First-principles data

[PET-OMat-S (machine-learned potential)] CuGeTa (I4/mmm, no. 139): bulk elastic modulus = 171 GPa
[PBEsol] Cs2InS4Sc (P-3m1, no. 164): VRH shear modulus G = 26.20 GPa, Hill Young's modulus E_H = 66.70 GPa, second-order elastic constant C11 = 81.50 GPa, second-order elastic constant C12 = 32.76 GPa, second-order elastic constant C13 = 28.28 GPa
[r²SCAN-L] LaY (P-3m1, no. 164): enthalpy of formation = 0.0 eV per atom
[rMS-RPBEl] As3Be2PSn2 (C2, no. 5), biaxial ε_∥ = -1.5%, (001) plane: V/N = 22 Å³ per atom
[PBEsol] LaCu2BiO2S2 (P4mm) (remark: doubtful): hole effective mass m_h* harmonically averaged over directions = 1.414 m0
[LDA+U] Mo3WO12 (Cm), -2.4% biaxial strain in the (001) plane: computed energy gap = 0.9 eV
[HSE06] Cs2GeP2 (Ibam, no. 72), biaxial ε_∥ = -1.2%, (100) plane: V/N = 34 Å³ per atom
[r²SCAN] ScGa2AlN4 (P3m1), -4.5% biaxial strain in the (0001) plane, other dimensions held: ⟨d_NN⟩ = 1.892 Å, shortest N–neighbor distance in the first coordination shell = 1.837 Å, longest N bond length in the first coordination shell = 2.089 Å
[LDA] β-As2Te3, biaxial ε_∥ = -0.8%, (0001) plane: strain energy = 0.992 meV per atom, mean in-plane normal stress in the tension-positive convention = -0.737 GPa
[HISS] BaSnN2 (P4/nmm): computed energy gap = 1.5 eV
[r²SCAN+rVV10] CrFeSe2 (P-4m2, no. 115) (remark: not the ground state): magnetization M = 0.9 μB/atom
[revM11] Mg3Nb2O8 (R-3m, no. 166): computed lowest direct band-gap energy E_dir = 12.03 eV
[optPBE-vdW] CuGeTi2 (P4/mmm, no. 123), +1% biaxial (001) strain at constant perpendicular cell length (remark: doubtful: differences from other cells or methods may come from unequal k-meshes, smearings or other settings; without LO-TO splitting): maximum zone-center phonon frequency (no LO-TO splitting) = 296 cm-1
[r²SCAN] AgCu4Nb (F-43m, no. 216): enthalpy of formation = 0.1 eV per atom
[SevenNet-l3i5 (machine-learned potential)] LuO2Sn (C2/m, no. 12): V/N = 16 Å³ per atom
[optB88-vdW] GePPd2Sr (I4mm, no. 107): average DOS within approximately ±0.2 eV of the Fermi level = 0.471 states/eV per atom
[MACE-MPA-0+D3(BJ) (machine-learned potential)] Hg2MgTe6Zn3 (P3m1, no. 156) (remark: without LO-TO splitting): maximum zone-center phonon frequency (no LO-TO splitting) = 263 cm-1
[LDA] HfTiNiSi3 (Amm2): enthalpy of formation = -0.6 eV per atom
[r²SCAN] Cd2S3SeZn2 (Pm, no. 6): static k value = 9
[PET-OMAD-S (machine-learned potential)] K2Pd3Te4 (Fmmm): V/N = 29 Å³ per atom
[r²SCAN] Sr2ZnO2Br2 (C2/m): electron effective mass m* = 0.38 m0
[SevenNet-0 (machine-learned potential)] MgCN2 (R-3m), +2.25% biaxial strain in the (0001) plane: V/N = 12 Å³ per atom
[r²SCAN] Rb2TeCl6 (I4/m): electron effective mass m* = 0.61 m0
[HSE06] MgIn2SnN4 (I-42m), on the lattice of MgGa2SnN4 (remark: without LO-TO splitting): maximum zone-center phonon frequency (no LO-TO splitting) = 773 cm-1
[r²SCAN] BaCu2GeSe4 (I222, no. 23), biaxial ε_∥ = +0.75%, (001) plane: V/N = 26 Å³ per atom
[rVV10] TiMoS3Te (P3m1): second-order elastic constant C13 = 15.20 GPa, second-order elastic constant C33 = 58.68 GPa, second-order elastic constant C44 = 6.92 GPa, maximum local spin moment = 0.100 μB, ν_H = 0.302
[optB88-vdW] Al9Ta2Ti (Fmmm, no. 69): average DOS within approximately ±0.4 eV of the Fermi level = 0.275 states/eV per atom
[r²SCAN] Hf4AlPC2 (P-6m2): average DOS within approximately ±0.2 eV of the Fermi level = 0.360 states/eV per atom
[PET-MAD-S 1.6 (machine-learned potential)] As2BiSc4Te (Cmmm, no. 65): polycrystalline transverse sound velocity = 2.781 km s⁻¹, θ_D from elastic constants = 320.9 K
[evGW0@r²SCAN] As3B7N4 (I-4m2, no. 119): computed energy gap = 0.9 eV
[MACE-MPA-0 (machine-learned potential)] BaILuO6 (P312, no. 149), biaxial ε_∥ = +2%, (0001) plane: V/N = 18 Å³ per atom
[PBEsol] CdP2Sr2 (Cmc21, no. 36): enthalpy of formation = -0.9 eV per atom